Calculated properties

amorphous InGaZnO4 (cooled at 270 K/ps), Zn atom (bonded to 5 O; 2.53 Å from the defect) at an O vacancy holding two H (charge +2; as one H on metal and a hydroxyl; the missing O was bonded to 2 In and 1 Ga; nearest metals Ga at 1.8 Å, In at 2.4 Å, Zn at 2.9 Å, In at 3.0 Å and In at 3.7 Å)
functional: DFT (r2SCAN)
remark: not checked against measurements; a learned potential made the glass; without the cell's charged background, about 0.2 eV higher per unit of positive charge; with the core hole its sign may differ
initial-state contribution to the Zn 1s binding energy shift from the average over Zn atoms in the defect-free film: -0.23 eV
initial-state contribution to the Zn 1s binding energy shift, referenced to the same atom with no defect present: 0.14 eV